Simulation summary

Compound; Symmetry; System; Theory; Result; observed
YPt₂Sn; P6₃/mmc, hexagonal; -; DFT (r2SCAN); "crystallographic density Dx 12.31 g cm⁻³; E_compound − E_competing phases -32 meV per atom; E_coh 5.77 eV atom⁻¹; total density of states (TDOS) at EF 0.44 per eV per atom"; -
BaY₃H₆; P3̄m1, trigonal; -; DFT (r2SCAN); "crystallographic density Dx 4.44 g cm⁻³; E_coh 3.49 eV atom⁻¹"; -
AgCoF₃; Cmmm, orthorhombic; -; r2SCAN+U; crystallographic density Dx 6.05 g cm⁻³; -
IrSi₃As₃; Cm, monoclinic; -; r2SCAN+rVV10; "crystallographic density Dx 6.46 g cm⁻³; E_compound − E_competing phases -30 meV per atom; E_coh 4.81 eV atom⁻¹"; -
K₃NaBe₂F₈; P3̄m1, trigonal; -; DFT-PBE; "crystallographic density Dx 2.50 g cm⁻³; E_compound − E_competing phases -1 meV per atom; E_coh 4.52 eV atom⁻¹"; -
L12 MnPt3; Pm-3m; -; DFT (r2SCAN); "crystallographic density Dx 17.80 g cm⁻³; E_coh 5.58 eV atom⁻¹; total density of states (TDOS) at EF 0.721 per eV per atom"; -
A15 Ti₃Ir; Pm3̄n, cubic; -; DFT (r2SCAN); "crystallographic density Dx 8.90 g cm⁻³; E_compound − E_competing phases -29 meV per atom; E_coh 5.91 eV atom⁻¹; total density of states (TDOS) at EF 0.94 per eV per atom"; -
hydrogen silsesquioxane; R3̄, rhombohedral; -; r2SCAN+D4; "crystallographic density Dx 2.06 g cm⁻³; E_compound − E_competing phases 34 meV per atom"; density 1.88 g/cm³ (293 K)
lithium cobalt silicate; Pm, monoclinic; -; r2SCAN+U; crystallographic density Dx 3.33 g cm⁻³; -
Rb2YCuSb2; P-4m2; -; DFT (r2SCAN); "crystallographic density Dx 4.59 g cm⁻³; E_coh 3.10 eV atom⁻¹"; -
MnFeO₄; Pmn2₁, orthorhombic; -; r2SCAN+U; crystallographic density Dx 4.67 g cm⁻³; -
K3BAs2; C2/c; -; r2SCAN+rVV10; "crystallographic density Dx 2.54 g cm⁻³; E_compound − E_competing phases -15 meV per atom; E_coh 3.03 eV atom⁻¹"; density 2.468 g/cm³ (monoclinic, calculated from X-ray cell)
CaFe₂S₄; C2/c, monoclinic; -; DFT (r2SCAN); "crystallographic density Dx 2.93 g cm⁻³; E_coh 4.37 eV atom⁻¹"; -
sulvanite-type copper tantalum selenide; -; -; DFT-PBE; "crystallographic density Dx 6.07 g cm⁻³; E_compound − E_competing phases -99 meV per atom; E_coh 4.17 eV atom⁻¹"; -
cobalt antimony sulfide; P2₁3, cubic; non-spin-polarized; DFT (r2SCAN); "crystallographic density Dx 7.12 g cm⁻³; E_coh 3.76 eV atom⁻¹"; CoSbS (ullmannite type, high-pressure modification, P213): density 7.08 g/cm³ (298 K, X-ray density)
Co₂O₂(SO₄)·3H₂O; P1̄, triclinic; -; r2SCAN+rVV10; "crystallographic density Dx 3.15 g cm⁻³; E_coh 4.13 eV atom⁻¹"; -
germanium disulfide; C2/m, monoclinic; -; DFT-PBE; "crystallographic density Dx 3.04 g cm⁻³; E_compound − E_competing phases 142 meV per atom; E_coh 3.48 eV atom⁻¹"; "GeS2 (orthorhombic, Fdd2): density 2.94 g/cm³ (single crystal); GeS2 (phase not stated): cohesive energy 3.63 eV per atom (heats of formation)"
NaCaAs; P4/nmm, tetragonal; -; DFT-PBE; "crystallographic density Dx 2.50 g cm⁻³; E_compound − E_competing phases 104 meV per atom; E_coh 2.75 eV atom⁻¹"; -
Ag₄Sn₃Se₅; R3̄m, rhombohedral; -; DFT-PBE; "crystallographic density Dx 6.47 g cm⁻³; E_coh 2.95 eV atom⁻¹"; -
BaN2; Pa-3; -; DFT-PBE; "crystallographic density Dx 4.43 g cm⁻³; E_compound − E_competing phases 215 meV per atom; E_coh 4.46 eV atom⁻¹"; -
BaP₃; C2/m, monoclinic; -; r2SCAN+rVV10; "crystallographic density Dx 3.66 g cm⁻³; E_compound − E_competing phases 75 meV per atom; E_coh 3.99 eV atom⁻¹"; -
SrLaTaO₅; C2, monoclinic; -; r2SCAN+rVV10; "crystallographic density Dx 7.43 g cm⁻³; E_compound − E_competing phases 8 meV per atom; E_coh 7.11 eV atom⁻¹"; -
Zn₃Te₂I₂; Fmm2, orthorhombic; -; r2SCAN+rVV10; "crystallographic density Dx 5.34 g cm⁻³; E_compound − E_competing phases 80 meV per atom; E_coh 2.37 eV atom⁻¹"; -
SmTl; Cmcm, orthorhombic; -; DFT-PBE; "crystallographic density Dx 10.06 g cm⁻³; E_compound − E_competing phases 98 meV per atom; total density of states (TDOS) at EF 1.05 per eV per atom"; -